First-principles data

TiSiC2 [P3m1, No. 156] by DFT (PBE) => elastic constant C13 122.9 GPa, elastic constant C33 217.9 GPa, elastic constant C44 66.76 GPa
BaNbS3 [P6_3/mmc, No. 194] by r2SCAN meta-GGA => volume 23.7 Å³ per atom
Co2Ni2Al3 [R-3m, No. 166], (0001) in-plane biaxial strain of +2.4% by MEAM (force field) => volume 13.1 Å³ per atom
ordered Ge0.5Si0.5O2 [P-42_1m, No. 113], (001) in-plane biaxial strain of +2.4% by DFT (PBE) => calculated smallest direct gap 2.810 eV